Pt3Cu16Au2Zn3 [P1, triclinic], intermediate pair | r2SCAN-L | DOS within ~0.4 eV of EF: 0.342 states/eV per atom
super-Cmcm indium(III) antimonide, Y-for-In substitution (YIn) (site 1 of 2), substituted fraction x = 1/12 | LDA | DOS within ~0.4 eV of EF: 0.395 states/eV per atom
ordered Hf0.2Zr0.8N [I4/mmm, tetragonal], Nb-for-Zr substitution (NbZr) (site 2 of 2), 25% Nb doping | HSE12s (remark: doubtful: the average over energy may be far from the value at the Fermi level itself, and can even change the other way) | DOS within ~0.4 eV of EF: 0.267 states/eV per atom
KMo6S8 [R-3], Cl substituting for S (3-fold site), 1 in 16 | r2SCAN | DOS within ~0.4 eV of EF: 0.533 states/eV per atom
Cr3W4CN6 [P3m1], V substituting for W (site 3 of 4), 25% V | r2SCAN | DOS within ~0.4 eV of EF: 0.608 states/eV per atom
Ti4CN2 [P1, triclinic] | HSE06 | DOS within ~0.4 eV of EF: 0.272 states/eV per atom
Ta4MoCr [P4/mmm, tetragonal], neutral Ta-on-Mo antisite defect (TaMo), 24 atoms/cell | r2SCAN+rVV10 | DOS within ~0.4 eV of EF: 1.030 states/eV per atom
Ba3SrPt3 [R-3, rhombohedral], neutral native Sr interstitial (Sr_{i}), 28 atoms/cell | r2SCAN+rVV10+SOC | DOS within ~0.4 eV of EF: 0.495 states/eV per atom